Formula & Case & Method & Remark & Result \\
\hline
N substituting for O, with F added, near the a-Al$_{2}$O$_{3}$/a-InGaZnO$_{4}$ interface & 6.5 Å into the amorphous InGaZnO4 from interface 1 & HSE06 & one site in one model; this method missed its lab check & Fermi-contact term A$_{iso}$ for N-14, atom of highest spin density, q = +1 34.2 MHz \\
N_O accompanied by added F near the interface of an a-SiO$_{2}$ layer on a-InGaZnO$_{4}$ (model #2) & 3.5 Å into the amorphous InGaZnO4 from interface 1 & HSE06 & one site in one model; this method missed its lab check & Fermi-contact term A$_{iso}$ for N-14, atom of highest spin density, q = +1 29.8 MHz \\
an N dangling bond (backed by two Si) near the interface of Si3N4 on Si(111) & 0.8 Å into the amorphous Si3N4 from interface 1 & HSE06 & one site in one model; this method missed its lab check & Fermi-contact term A$_{iso}$ for N-14, atom of highest spin density, q = 0 11.9 MHz \\
Ga vacancy near the interface of Al2O3 on GaN(0001) & 6.1 Å into the GaN from interface 1, the Ga face, (0001), of GaN against Al2O3, at a site bonded to 4 N & HSE06 & one site in one model; the defect moves or rebonds away from this site; this method missed its lab check & Fermi-contact term A$_{iso}$ for N-14, atom of highest spin density, q = +4 62.3 MHz \\
oxygen vacancy with incorporated nitrogen near the interface between amorphous HfO$_{2}$ and the amorphous InGa$_{3}$Zn$_{2}$O$_{8}$ beneath it & 2.0 Å into the amorphous HfO2 from interface 1 & HSE06 & one site in one model; this method missed its lab check & Fermi-contact term A$_{iso}$ for N-14, atom of highest spin density, q = +4 41.6 MHz \\
V_O + NH complex near the a-Al$_{2}$O$_{3}$/a-InGa$_{3}$Zn$_{2}$O$_{8}$ interface & 0.7 Å into the amorphous Al2O3 from interface 1 & HSE06 & one site in one model; this method missed its lab check & Fermi-contact term A$_{iso}$ for N-14, atom of highest spin density, q = +1 28.4 MHz \\
C dangling bond (backed by three Si) with added NH2 near the interface of SiO2 on the polar faces of 4H-SiC & 0.9 Å into the 4H-SiC from interface 2, the C face, (000-1), of 4H-SiC against SiO2 & HSE06 & one site in one model; this method missed its lab check & Fermi-contact term A$_{iso}$ for N-14, atom of highest spin density, q = +1 27.1 MHz \\
oxygen vacancy with incorporated nitrogen near the interface between amorphous HfO$_{2}$ and the amorphous InGaZn$_{4}$O$_{7}$ beneath it & 0.6 Å into the amorphous InGaZn4O7 from interface 1 & HSE06 & one site in one model; this method missed its lab check & Fermi-contact term A$_{iso}$ for N-14, atom of highest spin density, q = 0 27.4 MHz \\
dangling bond on an N atom bonded to two Si and one Al, near Si$_{3}$N$_{4}$/polar-Al$_{0.25}$Ga$_{0.75}$N interfaces & 1.1 Å into the amorphous Si3N4 from interface 1, the metal face, (0001), of Al0.25Ga0.75N against Si3N4 & HSE06 & one site in one model; the carrier is trapped on other atoms nearby; this method missed its lab check & Fermi-contact term A$_{iso}$ for N-14, atom of highest spin density, q = 0 23.5 MHz \\
oxygen vacancy with incorporated nitrogen near the interface between amorphous Al$_{2}$O$_{3}$ and the amorphous InGaZn$_{4}$O$_{7}$ beneath it & 2.2 Å into the amorphous InGaZn4O7 from interface 1 & HSE06 & one site in one model; this method missed its lab check & Fermi-contact term A$_{iso}$ for N-14, atom of highest spin density, q = +2 41.7 MHz \\
threefold-coordinated N with a dangling bond (bonded to three Al) near the Al$_{2}$O$_{3}$/Al$_{0.25}$Ga$_{0.75}$N(0001) interface & 1.3 Å into the Al0.25Ga0.75N from interface 2, the N face, (000-1), of Al0.25Ga0.75N against Al2O3 & HSE06 & one site in one model; this method missed its lab check & Fermi-contact term A$_{iso}$ for N-14, atom of highest spin density, q = +1 12.6 MHz \\
oxygen vacancy with incorporated nitrogen near the interface between amorphous HfO$_{2}$ and the amorphous In$_{3}$GaZn$_{2}$O$_{8}$ beneath it & 0.5 Å into the amorphous In3GaZn2O8 from interface 1 & HSE06 & one site in one model; this method missed its lab check & Fermi-contact term A$_{iso}$ for N-14, atom of highest spin density, q = +2 22.7 MHz \\
O vacancy with 2 neighboring O replaced by 2 N, near the a-HfO$_{2}$/a-In$_{2}$O$_{3}$ interface & 0.6 Å into the amorphous In2O3 from interface 1 & HSE06 & one site in one model; the defect moves or rebonds away from this site; this method missed its lab check & Fermi-contact term A$_{iso}$ for N-14, atom of highest spin density, q = +3 25.9 MHz \\
near-interfacial (V_O + N) defect in the a-Al$_{2}$O$_{3}$/bixbyite In$_{2}$O$_{3}$(001) heterostructure & 0.1 Å into the amorphous Al2O3 from interface 1 & HSE06 & one site in one model; this method missed its lab check & Fermi-contact term A$_{iso}$ for N-14, atom of highest spin density, q = +2 24.5 MHz \\
oxygen vacancy with incorporated nitrogen near the interface between amorphous Al$_{2}$O$_{3}$ and the amorphous In$_{3}$GaZn$_{2}$O$_{8}$ beneath it & 0.4 Å into the amorphous In3GaZn2O8 from interface 1 & HSE06 & one site in one model; this method missed its lab check & Fermi-contact term A$_{iso}$ for N-14, atom of highest spin density, q = +1 18.4 MHz \\
threefold-coordinated N with a dangling bond (bonded to three Ga) near the Al$_{2}$SiO$_{5}$/GaN(0001) interface & 1.2 Å into the GaN from interface 2, the N face, (000-1), of GaN against Al2SiO5 & HSE06 & one site in one model; this method missed its lab check & Fermi-contact term A$_{iso}$ for N-14, atom of highest spin density, q = 0 36.0 MHz \\
a Ga vacancy near the interface of pseudomorphic Al0.5Ga0.5N on GaN(0001) & 6.0 Å into the Al0.5Ga0.5N from interface 2, the N face, (000-1), of GaN against Al0.5Ga0.5N, at a site bonded to 4 N & HSE06 & one site in one model; this method missed its lab check & Fermi-contact term A$_{iso}$ for N-14, atom of highest spin density, q = -2 31.7 MHz \\